Calculated properties

- Cd4Ta2O9 (P-3c1): r2SCAN meta-GGA bulk modulus K 152 GPa
- CsSbO2 (C2/c): r2SCAN meta-GGA bulk modulus K 24 GPa
- Co4Ni7Zn (P4/mmm): r2SCAN meta-GGA bulk modulus K 204 GPa
- Mg2Cu3Si (P63/mmc): r2SCAN meta-GGA bulk modulus K 110 GPa
- Fe2CrO6 (R3m): r²SCAN+U bulk modulus K 100 GPa
- CeMnFeB6 (Imm2): r2SCAN meta-GGA bulk modulus K 206 GPa
- YZr4O3N3I4 (Pmm2): r²SCAN+rVV10 bulk modulus K 48 GPa
- Cs6TeS (Imm2): r²SCAN+rVV10 bulk modulus K 7 GPa
- Cu3FeSc4O9 (P-6m2): r²SCAN+U bulk modulus K 161 GPa
- elemental bismuth (R-3c): DFT (PBEsol) bulk modulus K 48 GPa [experiment: Bi (R-3m): bulk modulus = 31.5 GPa (300 K)]
- BaCaIn4Bi2Sb2 (R-3m): r²SCAN+rVV10 bulk modulus K 39 GPa
- Be2SbO3F (R3): r²SCAN+rVV10 bulk modulus K 94 GPa
- LiScRhSb (F-43m): r2SCAN meta-GGA bulk modulus K 117 GPa
- LaYH4 (P4/mmm): r2SCAN meta-GGA bulk modulus K 73 GPa
- B46C13 (P1): r2SCAN meta-GGA bulk modulus K 245 GPa
- Li4CoFeS4 (P-42m): r2SCAN meta-GGA bulk modulus K 56 GPa